According to rev-vdW-DF2, O$_{2}$* → 2 O* over MeCp-covered Rh(211) at a MeCp density of 1.7 nm⁻² (A = 1.78 nm²) (remark: the layer has a lower arrangement that the search missed; counts from the reactant's rearranged layer; the top may be too high, as its layer is in a higher form than the reactant's) has a transition-state O–O bond length for the bond being broken of 1.69 Å, a transition-state imaginary-mode wavenumber with immobile slab atoms, sign dropped of 399 cm^-1, a net charge on the adsorbate at the saddle point (Bader partitioning) of -0.92 e and a ZPE correction to E$_{a}$,fwd of -0.03 eV.